DFT results

CrB-type niobium monoboride, +4.5% shear strain between [001] and [010] by PBEsol+DMFT -> maximum dynamically screened moment of a d shell in the paramagnetic state 0.000 μ_B, largest instantaneous d-shell moment m_inst 1.683 μ_B, quasiparticle mass enhancement 1/Z 1.068
LaCo2In2B (P4/mmm) by hybrid DFT (HSE06) (remark: doubtful) -> heat of formation -0.21 eV atom⁻¹
KTl2InBr4 (P2/m), -2.4% biaxial strain in the (100) plane by PET-OMat-S (machine-learned potential) -> mean atomic volume 37.5 Å^3/atom
BaSrAuO2I (C2/m) by DFT (r2SCAN) -> heat of formation -2.13 eV atom⁻¹